Computed values

Crystal, System, Functional, Result
anti-CdCl2-type cesium oxide, (0001) plane strained biaxially by +2%, GGA-PBEsol, minimum optical phonon frequency ω_min at the Γ point (imaginary modes negative) 51.37 cm⁻¹; mean high-frequency relative permittivity 4.562; orientationally averaged refractive index in the long-wavelength limit 2.136
sphalerite zinc telluride, (001) plane strained biaxially by +0.8%, bond-order (force field), minimum optical phonon frequency ω_min at the Γ point (imaginary modes negative) 238.6 cm⁻¹